First-principles data

HCOOH* → CHOH* + O* on Ru(0001) precovered with 1.3 cod nm⁻² (1.59 nm² cell, cod: 1,5-cyclooctadiene) was studied in rev-vdW-DF2 (remark: not checked against measurements; an adsorbed state may be short-lived), where its reaction energy at infinite separation of the adsorbed species equals -0.52 eV.

The etch step H(g) → H (on its neighbour Si), with the surface's Ge-Si parted (the first reaction of H• near the Ge-Si dimer bond of (*Si)2(*SiH)GeH) on Si0.5Ge0.5(100)-(2×1) slab with every dimer atom bonded to a single H (near the site: one Si atom starts bonded to H at 1.49, Ge at 2.38, Ge at 2.39, Ge at 2.44 Å, 1.22 nm² cell) was studied in HSE06-D3(BJ)//r2SCAN+rVV10 with a CCSD(T) cluster correction (remark: not checked against measurements; one random arrangement of the alloy), where its energy change from the separated reactants to the product equals -1.12 eV.